First-principles data

Formula; Symmetry; Case; Functional; Remark; Result
surface-bound Al(CH₃)F₂ on aluminum-terminated Ni₂Al₃(101̄1); -; -; detailed balance with unit sticking on optB88-vdW//rev-vdW-DF2; the same calculation in rev-vdW-DF2 missed its lab check on binding energies; "common logarithm of the desorption rate coefficient k_des in s⁻¹ at 200 °C -7.7; common logarithm of the desorption rate coefficient k_des in s⁻¹ at 300 °C -3.4; common logarithm of the desorption rate coefficient k_des in s⁻¹ at 400 °C -0.4"
SiH₂I adsorbed on Si-terminated PtSi(011) (axes b < a < c) precovered with 17.7 Pt per nm²; -; cell cross-section 1.58 nm^2; RPBE//rev-vdW-DF2; "the same calculation in rev-vdW-DF2 missed its lab check on clean surfaces; the surface itself rearranges; an adsorbed state may be short-lived"; "formation energy taking SiH₄(g), HI(g) and H₂(g) as reference states -1.73 eV; change in E_ads with respect to the pristine surface (positive = less strongly bound) -0.50 eV"
amorphous InZnO_x (In/Zn = 1/3); -; random atom, no defects; LAK ΔSCF on r2SCAN geometries; "not checked against measurements; a learned potential made the glass"; "mean O 1s core-level binding-energy shift over 56 sites (relative to the O mean in the defect-free film) 0.06 eV; O 1s core-level binding energy shift relative to the O average in the defect-free film (minimum over 56 sites) -0.66 eV; O 1s core-level shift (CLS) from the mean O 1s BE of the defect-free film, maximum across 56 sites 0.62 eV; 1σ scatter in ΔE_B(O 1s) over 56 sites 0.29 eV; ΔBE(O 1s) vs. the defect-free film's O mean, avg. of the 13 sites bonded to 2 In + 2 Zn 0.08 eV; ΔBE(O 1s) vs. the defect-free film's O mean, avg. of the 4 sites bonded to 3 In + 1 Zn 0.12 eV"
LaCl₃(101̄0) surface; -; top La atom (originally bonded to 8 Cl) carrying 3 CH3COO (the surface has 3 Cl fewer), 1.96 nm^2 surface supercell; r2SCAN+rVV10; -; "Bader charge of the La atom 2.22 e; total ligand charge from Bader analysis -2.21 e; outward relaxation of the La atom -0.01 Å; shortest La-surface bond distance, d_min 2.91 Å; number of remaining La–surface bonds 5"
ordered AlSb₀.₇₅As₀.₂₅; P4̄3m; Sr atom occupying an Al lattice site (Sr(Al)), alloy with ordered site occupancies; DD-RSH-CAM; "spin-orbit coupling matters here, and is left out; this method missed its lab check"; "transition level ε(0/-1) measured from the VBM 0.48 eV; transition level ε(0/-1) measured down from the CBM 0.99 eV"
Ga at the Σ13 (510)[001] symmetric tilt grain boundary in bcc Mo; -; one solute atom per 0.76 nm²; r2SCAN; not checked against measurements; FS segregation energy with the solute in its most stable site on either fracture surface, substitutional site in bulk Mo as zero (negative = bound) -1.84 eV
IrSi (iridium monosilicide); Pnma; free-standing 0.81 nm diameter [100] nanowire, longitudinal transport at 300 K, one 20-atom Ir₁₀Si₁₀ unit per period; r2SCAN; "not checked against measurements; partly reconstructed from the ideal cut; gapped, so only thermal carriers conduct and the value is very unsure"; "Sharvin conductance 0.596 G₀; area-normalized ballistic conductance 0.0904 ×10¹⁵ S/m²; ballistic conductance per unit area normalised by its bulk value 0.480; CRTA conductivity divided by the bulk value at identical τ 0.371"
gaseous B(iPr)3⁺; -; doublet, cation of: triisopropylborane; ωB97X-D3(BJ); -; "net Hirshfeld charge on the B atom 0.27 e; least positive Hirshfeld charge on one isopropyl ligand 0.15 e; most positive Hirshfeld charge on one isopropyl ligand 0.42 e; spin population (Hirshfeld) of the boron atom 0.19; lowest Hirshfeld spin population on one isopropyl ligand 0.10; highest Hirshfeld spin population on one isopropyl ligand 0.59"
fluorinated m-ZrO₂(1̄11) with 18.0 F/nm²; -; "reaction Zr* + 4 F* + 2 HCOOH(g) → Zr vacancy + ZrF2(HCOO)2(g) + 2 HF(g) at a top Zr atom (originally bonded to 6 F; already out on the surface, 6.4 Å from its lattice site), on a reconstructed surface, cell area 1.33 nm²"; r2SCAN+rVV10; "this method missed its lab check on which materials etch; the surface has many rebuilt forms, and lower ones may exist; the surface is metastable, as it has a lower form"; total reaction energy per atom removed 2.91 eV
Mn/Pt(111) (single adatom, B step, triangular microfacet); -; -; PBEsol; the same calculation in r2SCAN+rVV10 missed its lab check on barriers; "activation energy for adatom hopping on the upper terrace 0.174 eV; E_d for hopping along the lower side of the step edge 0.339 eV; step-descent barrier by hopping, from the upper step edge 0.500 eV; Schwoebel barrier for hopping over the step edge (descent saddle less terrace saddle) 0.386 eV; step-edge exchange barrier for downward transport, referenced to the adatom at the upper edge 0.588 eV; Schwoebel barrier for exchange at the step edge (descent saddle less terrace saddle) 0.474 eV"
amorphous InGaO_x (In/Ga = 1/1); -; O atom (bonded to 4 In at 2.12 to 2.33 Å), quenched structure 6, no defects; LAK on r2SCAN geometries; "such values missed their lab check; a learned potential made the glass"; ¹⁷O quadrupolar coupling constant C_Q 0.47 MHz
amorphous GaZnO_x (Ga/Zn = 2/1); -; "O atom (neighbours Ga at 1.84 Å (which has 4 O), Ga at 1.89 Å (3 O), Zn at 2.05 Å (4 O); 2.44 Å from the defect) at an O vacancy (charge 0; the missing O was bonded to 2 Ga and 1 Zn; nearest metals Ga at 1.4 Å, Ga at 1.7 Å, Zn at 2.1 Å, Ga at 3.5 Å and Ga at 3.8 Å), smeared by 1 eV, energy axis anchored to the peak position measured for ZnO"; r2SCAN with half a core hole; "not checked against measurements; a learned potential made the glass"; "O K-edge XAS peak cross-section (1st of 4 peaks) 1.00 Mb; O K-edge XAS peak cross-section (peak 2 of 4) 0.94 Mb; O K-edge NEXAFS cross section at the 3rd of 4 maxima 0.86 Mb; maximum cross-section of the 4th of 4 peaks in the O K-edge absorption spectrum 0.66 Mb"
a single Ag adatom on monolayer MoS2 under 1.5% of biaxial tension; -; -; r2SCAN+rVV10; -; "nearest S neighbor distance at the minimum-energy binding site 2.70 Å; h_ad at the global-minimum site (zero at the clean surface's outermost atom) 1.99 Å; atoms-in-molecules (AIM) charge at the lowest-energy site 0.30 e; unsigned Hirshfeld spin moment of the adatom in its ground-state adsorption site 0.39 μB"
interstitial H in a non-crystalline In-Si-Zn mixed oxide (In:Si:Zn = 3:1:2 by moles of metal); -; -; HSE06; "a learned potential made the glass; probably too shallow; leaves out levels buried in the valence band"; σ(occupied KS H level) over sites, q = -1 0.34 eV
tetragonal strontium titanium oxide; -; F-Mg pair (F(O)–Mg(Ti)), charge 0, spin 1/2, on the O site with 4 Sr and 2 Ti at a mean 2.49 Å, about C1 symmetry, nucleus: O with 2 Ti at 1.93 to 2.00 Å and 2 Sr at 2.65 to 2.74 Å, 2.68 Å from the atom with the most spin; HSE06; "this charge is never the stable one; some of the distortion may be the host's own"; p-orbital spin population in the atom's PAW sphere 0.054 electrons
oxygen at an interstitial site near the junction of orthorhombic-phase Hf₀.₅Zr₀.₅O₂(100) and amorphous SiO₂; -; 1.6 Å into the orthorhombic Hf0.5Zr0.5O2 from interface 2, bonded to 2 Hf + 1 O + 1 Zr at charge +2, bonded to 1 Hf + 2 Zr at charge -2; r2SCAN; "one site in one model; its depth differs with its charge; the same calculation in HSE06 missed its lab check"; U_eff (q = +1) 0.59 eV
amorphous In-Ga-Zn-O (In:Ga:Zn = 1:1:4); -; "In atom (with a share of the trapped electrons; neighbours O at 2.15, 2.23, 2.29 and 2.31 Å; nearest metal Zn at 2.72 Å; 1.51 Å from the defect) at an O vacancy (charge 0; the missing O was bonded to 2 In and 2 Zn; nearest metals In at 1.5 Å, Zn at 1.8 Å, Zn at 2.2 Å, Ga at 3.0 Å and In at 3.1 Å)"; r2SCAN; "such values missed their lab check, which had only other elements; a learned potential made the glass"; "¹¹⁵In NMR quadrupolar coupling parameter C_Q -239 MHz; η (EFG) 0.60"
P; Cmce; black-phosphorus-type structure, axes a < c < b, in tension along [001], other stresses relaxed; optB88-vdW; -; "true tensile stress at 1% strain 0.48 GPa; true tensile stress at 2.5% strain 1.13 GPa; true tensile stress at 5% strain 2.19 GPa; true tensile stress at 7.5% strain 3.17 GPa; true tensile stress at 10% strain 4.06 GPa; true tensile stress at 12.5% strain 4.81 GPa"
GaN(0001) with three F for every four top Ga atoms; -; reaction Ga(OCH3)* + F* + Si(CH3)3(OCH3)(g) → Ga(OCH3)2* + SiF(CH3)3(g) at a top Ga atom (originally bonded to 3 N and 3 F), 1.40 nm^2 surface supercell; RPBE//r2SCAN+rVV10; "not checked against measurements; the polar slab has an unscreened field"; ΔE of ligand uptake -0.48 eV
atomic F adsorbed on Ir(211) precovered with 12.8 F per nm²; -; 1.09 nm² cell; rev-vdW-DF2; this method missed its lab check on clean surfaces; "E_ad (negative = bound) -3.45 eV; change in E_ads with respect to the pristine surface (positive = less strongly bound) 0.81 eV"
SnS2; P-3m1; 1T polytype, in shear on (0001) along [-1100], other stresses relaxed; r2SCAN+rVV10; the indices depend on the axes' setting, which may be turned 180° about c from the usual one; "strain normal to the shear plane at 14% shear strain 4.9 %; strain normal to the shear plane at 17.5% shear strain 7.0 %"
the aqueous equilibrium [Mn(C2H7NO)(H2O)4]²⁺ ⇌ [Mn(C2H7NO)(OH)(H2O)3]⁺ + H⁺; -; ligand, in any protonation state: ethanolamine; LC-ωPBE-D3(BJ)/SMD//B3LYP-D4 with no outer waters and a literature proton hydration energy; "the same calculation in ωB97M-V/SMD missed its lab check; the method's mean absolute error on like measurements is 4.1 log units"; −log K_a at 25 °C 12.2
bare amorphous HfO2; -; "S atom (in C2H5S; bonded to C, and to Hf of the surface) of reacted EtSH (split into C2H5S (on Hf) and H (on O)), coverage 0.84 per nm²"; r2SCAN ΔSCF on r2SCAN+rVV10 geometries; "not checked against measurements; one small patch, and a learned potential made the glass; other products may be lower"; "S 2p3/2 core-level shift (CLS) referenced to S bonded to H and C in gas-phase C2H5SH -2.74 eV; initial-state part of the S 2p3/2 shift (relative to S bonded to H and C in gaseous EtSH) -0.67 eV; final-state (screening) part of the S 2p3/2 shift (relative to S bonded to H and C in gaseous EtSH) -2.07 eV"
TiTaN₂; I4₁/amd; vacancy-mediated Sn diffusion, atomically ordered alloy, impurity substituting for nitrogen and paired with a vacant nitrogen site; r2SCAN; -; "QTAIM (Bader) net atomic charge of Sn at the saddle point -0.66 e; transition-state tin magnetic moment 0 μB; transition-state relaxation volume 23.5 Å³; closest Sn-N contact in the saddle-point configuration 2.29 Å; closest Sn-Ti contact in the saddle-point configuration 2.41 Å; closest Sn-Ta contact in the saddle-point configuration 2.48 Å"